Computed values

According to RPBE on rescaled r2SCAN geometries, cleavage fracture on a (111) plane decorated with Ta_Co substitutional defects in cobalt disilicide (space group Fm-3m) (fluorite-type structure, 2.05 Ta per nm² (1 per 4 primitive surface cells), charge-neutral cell, cleaved between atomic planes 1.53 Å apart, Si-terminated on both sides) (remark: not checked against measurements) has a change in the rigid work of separation per Ta atom (from the pure crystal's) of -0.31 eV, a peak traction (in rigid separation, estimated at r2SCAN's peak opening) of 24.8 GPa and a relative change in the peak traction (from the pure crystal's, estimated at r2SCAN's peak opening) of -1.6 %.

At the PBEsol on rescaled r2SCAN geometries level, cleavage fracture on a (0001) plane decorated with Ta_Ru substitutional defects in ruthenium (space group P6<sub>3</sub>/mmc) (Ta areal density 7.9 nm⁻², i.e. 1 per 2 in-plane primitive cells, uncharged cell, interlayer spacing 2.13 Å at the cut) (remark: not checked against measurements) shows a change in the rigid work of separation per Ta atom (from the pure crystal's) of -0.16 eV, a peak traction (in rigid separation, estimated at r2SCAN's peak opening) of 39.9 GPa and a relative change in the peak traction (from the pure crystal's, estimated at r2SCAN's peak opening) of -5.1 %.